Calculated properties

the first transition state in the aqueous cleavage of the Si-N bond of Si(SiH3)(NH2)2-NHSiH3 (a cluster model of silicon-rich nitride) by F⁻ (3 further explicit waters, etchant at 1 mol/L, associative path; at this point: Si-F forms) was studied in B3LYP-D4/C-PCM, where its interatomic distance r(Si-N) for the bond to the departing group equals 1.763 angstrom, its magnitude of the imaginary vibrational frequency equals 88 cm^-1, its forming Si–F bond distance equals 2.371 angstrom and its entering group–reaction centre–leaving group angle equals 177 degrees. Within ωB97M-V/SMD//B3LYP-D4 with 12 explicit outer waters, the reaction of [NbO(OH)3(H2O)2] with NO3⁻ and H⁺ in water to give [NbO(NO3)(OH)2(H2O)2] and H2O (ligand, in any protonation state: nitrate) (remark: not checked against measurements, and ωB97M-V/SMD's mean absolute error on binding constants is 1.8 log units) is found to have a log K_eq at 25 °C of 2.3 and a standard reaction Gibbs energy at 25 °C of -13.1 kJ/mol. The reaction SiH2Cl2(g) → SiH2Cl* + Cl* (dissociative adsorption) at the two atoms of one dimer (bare Si and bare Si) on otherwise H-covered Si0.5Ge0.5(001)-2×1 (2.46 nm² cell) was studied in HSE06-D3(BJ)//r²SCAN+rVV10 (remark: r2SCAN+rVV10 missed its lab check on barriers; one random arrangement of the alloy), where its ΔE‡ (from the adsorbed state) equals 0.10 eV, its saddle-point energy relative to the separated reactants equals -0.46 eV, its activation energy for the back reaction equals 2.07 eV and its maximum uphill energy along the reaction pathway, from any state to any later one equals 0.10 eV. Within ωB97M-V//ωB97X-D3(BJ), gaseous WF (name: tungsten monofluoride) is found to have a W 6s AO contribution to the excess-electron MO (optimized anion) of 84 %, a W 5d AO contribution to the excess-electron MO (optimized anion) of 4 %, a share of the attached electron's orbital in the relaxed anion not accounted for by the isolated atoms' occupied shells of 10 % and a root-mean-square (RMS) radius of the orbital occupied by the extra electron in the geometry-optimized anion of 2.3 angstrom. WS2 (2H polytype, P63/mmc) containing 7.7×10²⁰ As atoms per cm³ on 2.08% of its S lattice sites (bulk layered host at its undoped r2SCAN+rVV10 lattice constants, regularly spaced neutral dopants, without spin-orbit effects) was studied in HSE06 on r²SCAN+rVV10 geometries (remark: not checked against measurements), where its Fermi-surface band velocity as a fraction of the undoped band's, corrected for folding by the dopant superlattice equals 1, its unfolded spectral weight at the Fermi wave vector k_F equals 92 %, its As contribution to the band at the Fermi level equals 3.5 % and its projected weight of the undoped band on the atom to be replaced, at the Fermi surface equals 0.7 %. Within ωB97M-V//PBE0-D3(BJ), the gas-phase reaction SiH2Cl2 + NH3 → SiHCl2(NH2) + H2 (remark: not checked against measurements; the barrier from the reactants' complex may be much higher) is found to have an enthalpy of activation, ΔH‡, at T = 298 K for a single step, with separated reactants as the zero of enthalpy of 144.6 kJ/mol, a Gibbs free energy of activation at 298 K and 1 bar (one step, relative to separated reactants) of 187 kJ/mol, a Gibbs free energy of activation at 500 K and 1 bar (one step, relative to separated reactants) of 216 kJ/mol and a Gibbs free energy of activation at 700 K and 1 bar (one step, relative to separated reactants) of 245 kJ/mol. Within ωB97M-V//ωB97X-D3(BJ), gaseous InMe2(OH) (name: hydroxodimethylindium) is found to have a root-mean-square (RMS) radius of the orbital occupied by the extra electron in the geometry-optimized anion of 2.3 angstrom. SiBr2Cl2_ad → SiBrCl2_ad + Br_ad on TiSi2(021) (C49 phase, Si termination, axes b > c > a) was studied in RPBE//rev-vdW-DF2 (remark: not checked against measurements), where its ΔE_rxn (species adsorbed separately) equals -0.78 eV. Within scalar-relativistic ωB97M-V, an isolated neutral Ge–Zr atom pair (lowest-lying state found, measured from the free-atom dissociation limit) (remark: not checked against measurements) is found to have an interaction energy at a separation of 1.3 Å of 41.95 eV, an interaction energy at a separation of 1.4 Å of 27.07 eV, an interaction energy at a separation of 1.5 Å of 17.13 eV, an interaction energy at a separation of 1.6 Å of 10.44 eV, an interaction energy at a separation of 1.8 Å of 2.803 eV and an interaction energy at a separation of 2 Å of -0.521 eV. I atom loss from gas-phase WO2I⁻ to give WO2⁻ was studied in ωB97M-V//ωB97X-D3(BJ) (remark: not checked against measurements; includes a large, rough spin-orbit shift; spin-contaminated), where its energy of dissociation at 0 K equals 3.81 eV. CH4 adsorbed on amorphous SiO2 with 4.1 OH per nm² (coverage 0.69 per nm², intact) was studied in r²SCAN+rVV10 (remark: one small patch, and a learned potential made the glass; the surface is metastable, as it has a lower form), where its net charge of the adsorbed species by Bader partitioning equals 0.02 e and its adsorption-induced vacuum level shift equals -0.02 eV. Within HISS, interstitial H near the interface of HfO2 on Si(001) (6.9 Å into the amorphous HfO2 from interface 2, the lower (001) face of Si against HfO2, bonded to 1 O at charge +1, bonded to 2 Hf at charge -1) (remark: one site in one model; one charge is only metastable; the same calculation in HSE06 missed its lab check) is found to have a (+1/-1) charge transition level above the Si VBM of 1.44 eV. B on Si's site next to Zn on Si's site in diamond cubic Si (Fd-3m) (in its lowest form at each charge) was studied in DFT-r2SCAN, where its ΔV_rel (q = -1, E_F = E_V) equals -9.1 Å³, its relaxation volume of the defect with charge -1, electron chemical potential at the CBM equals -6.2 Å³, its change in formation energy per unit tensile biaxial strain in the (001) plane for charge state -1 with the Fermi level at the valence band maximum equals 69 meV/%, its minimum ∂E_form/∂ε over orientations, uniaxial tension along [110] with lateral relaxation, charge state -1, Fermi level at E_v equals 12 meV/% and its formation energy change per unit tensile strain under [110] uniaxial stress, highest value over orientations, q = -1, E_F at the valence band maximum equals 53 meV/%. A Zn atom (with a share of the trapped electrons; neighbours O at 1.93, 1.95 and 2.02 Å; nearest metal In at 2.64 Å; 2.88 Å from the defect) at interstitial H (charge -1; as a hydroxyl; nearest metals Zn at 2.4 Å, Zn at 2.6 Å, Zn at 2.7 Å, Zn at 2.7 Å and Zn at 2.9 Å) in a-InZnO (In:Zn = 1:1) was studied in HSE06 on r²SCAN geometries (remark: such values missed their lab check; a learned potential made the glass; it may ionize in a larger cell; metals trap two of the electrons, and in HSE06 such forms are almost never as stable as charge +1; includes a lasting rearrangement of the glass), where its C_Q(⁶⁷Zn) equals 10.9 MHz and its EFG tensor asymmetry equals 0.24. Within ωB97M-V//ωB97X-D3(BJ), the gas-phase dissociation ZnH(OtBu)⁺ → ZnH⁺ + OtBu (remark: not checked against measurements) is found to have an energy of dissociation at 0 K of 2.73 eV. Within DFT-r2SCAN, a recoiling Al atom in AlN (P63mc) (wurtzite structure, bonded to 4 N, 192-atom cell at 0 K, kicked about 3° off the line of one of its bonds, away from that neighbour, 67° from pointing at a bonded neighbour, 72° from the c axis, on a line that passes 1.3 Å from the Al atom 4.2 Å ahead, one trajectory after a recoil of 29.7 eV) (remark: not checked against measurements) is found to have an excess energy of the relaxed damaged cell over the undamaged cell of 11.58 eV. A Zn atom (bonded to 4 O; 2.53 Å from the defect) at interstitial H (charge +1; as a hydroxyl; nearest metals Zn at 2.4 Å, Zn at 2.5 Å, In at 2.5 Å, Zn at 2.5 Å and Ga at 2.6 Å) in amorphous InGaZnO_x (In/Ga/Zn molar ratio 5/1/6) was studied in DFT-r2SCAN (remark: not checked against measurements; a learned potential made the glass; without the cell's charged background, about 0.2 eV higher per unit of positive charge; with the core hole its sign may differ), where its initial-state zinc 1s core-electron binding energy minus its mean value in the film without defects equals -0.13 eV and its initial-state Zn 1s core-level shift (CLS) from the same atom's binding energy in the pristine structure equals 0.12 eV. Within HSE06 on r²SCAN+rVV10 geometries, polar orthorhombic (Pca21) HfO2 with Sc on 12.5% of the cation sites and Ta on 12.5% of the cation sites (stress-free, one quasi-random Hf24Sc4Ta4O64 cell, lowest unconstrained path found for polarization reversal in 32 formula units) (remark: not checked against measurements) is found to have a ferroelectric switching barrier of 63.0 meV per formula unit. Within r²SCAN+rVV10 with HSE06 band edges + a hydrogenic model with r²SCAN's band mass, a Ru-for-Sb substitution in alpha-Sb2Te3 (remark: an unsure finite-size correction; spin-orbit coupling matters here, and is left out; less sure for a partly filled d or f shell; this method missed its lab check) is found to have a charge-state transition level (0/1−) referenced to the VBM of 0.00 eV and a charge-state transition level (0/1−) under the CBM of 0.43 eV. HBr(a) + O(a) → OH(a) + Br(a) on Mo(110) was studied in RPBE//rev-vdW-DF2 (remark: not checked against measurements), where its ΔE_rxn (species adsorbed separately) equals -1.38 eV. perovskite-phase SrTiO3 ((001) film at +2% biaxial strain, space group Ima2, pseudocubic axes a ≤ b, single domain at 0 K and fixed strain) was studied in DFT-PBEsol (remark: the same calculation in r2SCAN+rVV10 missed its lab check; the cell is polar, so this may be a frozen ferroelectric's response; omits the quantum motion that keeps real SrTiO3 non-polar), where its cross-plane relative permittivity ε_r from the D–E chord between ±1 MV/cm equals 98.7, its electric-field-induced polarisation normal to the film plane at 1 MV/cm equals 8.65 μC cm⁻² and its ESD (1 MV/cm, field normal to film) equals 4.17 J/cm³. Within ωB97M-V//ωB97X-D3(BJ), the gas-phase dissociative electron attachment e⁻ + Fe(CO)3(NH3) → Fe(CO)3⁻ + NH3 (remark: not checked against measurements; a ground state's spin is unsure) is found to have a thermochemical threshold at 0 K of -0.15 eV. BaZnGe (P63/mmc, hexagonal) (r²SCAN geometry) was studied in r²SCAN + Boltzmann transport with a constant relaxation time (remark: this method missed its lab check on Hall coefficients for a constant mean free path; the mean Hall coefficient's sign depends on the scattering that is assumed; so anisotropic that a polycrystal's value can lie far from the mean), where its 295 K ordinary Hall coeff. (low field, B along a, − for electrons, + for holes) equals -9.98 ×10⁻¹⁰ m³/C, its low-field ordinary Hall coefficient R_H at 295 K for B ∥ c equals 83.9 ×10⁻¹⁰ m³/C and its ordinary Hall effect (OHE) coefficient averaged over orientations at 295 K (weak field, negative for electrons) equals 21.3 ×10⁻¹⁰ m³/C. Within ωB97X-D3(BJ), gaseous Pt(OAc) (name: (acetato)platinum) is found to have a ZPVE of 1.387 eV, an ω_min (harmonic) of 31 cm^-1 and a maximum harmonic wavenumber ν̃_max of 3194 cm^-1.